{"formula": "NbNi₁₅Ge₄", "sg": "#123", "xc": "r2SCAN", "unscreened intraband plasma energy [eV]": 1.91, "minimum unscreened plasma energy over polarizations [eV]": 1.25, "lowest plasmon energy [eV]": 18.07, "LSPR quality factor −ε′/ε″ (λ = 633 nm)": 0.41, "solar absorptance of an opaque sample [%]": 35, "light transmittance τv of a 10 nm layer [%]": 18}
{"formula": "Sr₂Pd₄Sn₃Sb", "sg": "#115", "xc": "r2SCAN", "unscreened intraband plasma energy [eV]": 4.48, "minimum unscreened plasma energy over polarizations [eV]": 2.61, "lowest plasmon energy [eV]": 11.59, "LSPR quality factor −ε′/ε″ (λ = 633 nm)": 0.97, "solar absorptance of an opaque sample [%]": 35, "light transmittance τv of a 10 nm layer [%]": 46}
{"formula": "SrLa4Au5", "sg": "P4/mmm", "xc": "r2SCAN", "unscreened intraband plasma energy [eV]": 4.60, "minimum unscreened plasma energy over polarizations [eV]": 3.96, "lowest plasmon energy [eV]": 10.46, "LSPR quality factor −ε′/ε″ (λ = 633 nm)": 0.44, "solar absorptance of an opaque sample [%]": 37, "light transmittance τv of a 10 nm layer [%]": 41}
{"formula": "V₂Ru₂Ge", "sg": "#166", "xc": "r2SCAN", "unscreened intraband plasma energy [eV]": 4.09, "lowest plasmon energy [eV]": 20.01, "solar absorptance of an opaque sample [%]": 43, "light transmittance τv of a 10 nm layer [%]": 11, "width of the hyperbolic region [eV]": 0.00, "interband ε2 averaged over 800–2500 nm": 26}